Computed values

With PET-OMat-S (machine-learned potential), we obtain for a neutral Se vacancy (site 4 of 5) in Ti$_2$Pt$_2$Se$_5$Te$_3$ (P3m1) (36-atom cell, from the pure elements) (remark: doubtful: it includes the strain energy of another functional's geometry) a ΔE$_f$ of 1.50 eV.
With DFT (LDA), we obtain for the neutral In self-interstitial in CuIn$_4$MnSe$_8$ (R3m) (28-atom cell, from the pure elements) (remark: doubtful: it includes the strain energy of another functional's geometry) a ΔE$_f$ of -0.07 eV.
Calculations on a neutral Ti vacancy in ScTi$_2$Al$_4$ (I4/mmm) (28-atom cell, from the pure elements) with DFT (LDA) (remark: doubtful: it includes the strain energy of another functional's geometry) yield a ΔE$_f$ of 2.62 eV.
Calculations on a neutral Zn-on-Si antisite (site 2 of 3) in Ru6ZnSi5 (C2/m) (24-atom cell, from the pure elements) with r2SCAN+SOC (remark: doubtful: it includes the strain energy of another functional's geometry) yield a ΔE$_f$ of 1.12 eV.